Q: What does r²SCAN give for a (110) slab of tetragonal Pb3O4 [P42/mbc, tetragonal] (outermost layer Pb, subsurface O, from the bulk band edges)?
A: The E_vac − E_CBM is 3.48 eV.

Task: estimate the r2SCAN+U result for a neutral missing O atom in monoclinic NaFe3S2O14H6 [C2, monoclinic] (O-rich growth conditions, 4c site at fractional coordinates (0.1, 0.48, 0.4)).
Answer: ΔM_tot 0.0 Bohr magnetons

Q: What does r2SCAN with HSE06 band edges give for a substitutional Al impurity at the Be site in tetragonal BeCd3S4 [I-42m, tetragonal] (in the growth environment that most promotes this defect)?
A: The defect formation energy at the valence band maximum (q = +1) is -2.18 eV and the defect formation energy at the valence band maximum (q = 0) is 0.49 eV.

Task: estimate the HSE06 result for a (10-1) slab of monoclinic AlSr3N3 [P21/c, monoclinic] (outermost layer 2 Sr, subsurface SrAl, from the bulk band edges).
Answer: E_vac − E_CBM -0.74 eV

Q: What does r2SCAN with HSE06 band edges give for a missing P atom in monoclinic CdSiAsP [Cc, monoclinic] (remark: further charges may be stable)?
A: The (-1/-2) charge transition level above the VBM is 1.77 eV and the (-1/-2) charge transition level below the CBM is 0.05 eV.

Q: What does HSE06 give for a random mixed crystal of Cu2ZnGe0.375Sn0.625S4 [I-42m, tetragonal]?
A: The computed E_g bowing factor is 0.10 eV.

Task: estimate the r2SCAN+rVV10 with HSE06 band edges result for an As-on-Li antisite defect in tetragonal Li2KAsSe4 [I-42m, tetragonal] (remark: further charges may be stable).
Answer: luminescence band width at 300 K for capture of a hole by the defect with charge 0 0.36 eV

Q: What does r2SCAN+rVV10 with HSE06 band edges give for Al on Ge's site in Ba2GeTe2Se2 [P21/m] (in the growth that favours it most) (remark: further charges may be stable)?
A: The defect formation energy at the valence band maximum (q = -1) is 0.98 eV.

Q: What does HSE06 give for a missing O atom in monoclinic V2O5 [Cc, monoclinic] (site at 0.52 0.16 0.02, multiplicity 4, Wyckoff letter a) (remark: further charges may be stable)?
A: The (+2/+1) charge transition level above the VBM is 1.55 eV and the (+2/+1) charge transition level below the CBM is 1.42 eV.

Task: estimate the HSE06 result for interstitial O in monoclinic SrBa5O6 [C2/m, monoclinic] (remark: further charges may be stable).
Answer: (0/-2) charge transition level above the VBM 2.27 eV and (0/-2) charge transition level below the CBM 1.21 eV

Q: What does r²SCAN give for a (111) slab of pyrite FeS2 (outermost layer 3 S, subsurface S, from the bulk band edges)?
A: The ionization potential is 6.55 eV.

Q: What does r2SCAN with HSE06 band edges give for a missing Be atom in orthorhombic BeZn2O3 [Imm2, orthorhombic] (remark: further charges may be stable)?
A: The no. of unpaired electrons for defect charge +2 is 2, the no. of unpaired electrons for defect charge 0 is 2, the no. of unpaired electrons for defect charge -1 is 1 and the no. of unpaired electrons for defect charge -2 is 0.00.

Task: estimate the r²SCAN result for a (001) slab of tetragonal Sn2Mn2Ba [I4/mmm, tetragonal] (outermost layer half a layer of Ba, subsurface Sn).
Answer: displacement of surface barium atoms away from the middle of the slab -0.35 angstrom

Task: estimate the r²SCAN result for a (210) slab of cubic Sr3NF3 [Pm-3m, cubic] (outermost layer half a layer of SrF2, subsurface Sr2NF).
Answer: displacement of surface strontium atoms away from the middle of the slab -0.08 angstrom

Task: estimate the r²SCAN result for a (100) slab of half-Heusler NiMnSb [F-43m, cubic] (outermost layer half a layer of Ni, subsurface MnSb).
Answer: average surface energy 1.45 J/m2 and average tensile surface stress (τ_11 + τ_22)/2 0.6 N/m

Task: estimate the r²SCAN result for a (0001) slab of hexagonal Rh3Sc3GeAs2 [P-62m, hexagonal] (outermost layer Sc3Ge, subsurface Rh3As2 and, on the other side, outermost layer Rh3As2, subsurface Sc3Ge).
Answer: average surface energy 2.02 J/m2 and average tensile surface stress (τ_11 + τ_22)/2 2.1 N/m